r2SCAN meta-GGA run on TaAl₃ (tantalum trialuminide) (I4/mmm), D022 structure, in tension along [111], other stresses relaxed finished: interatomic distance of the most elongated Ta-Al neighbor pair at 12.5% strain in tension = 3.147 Å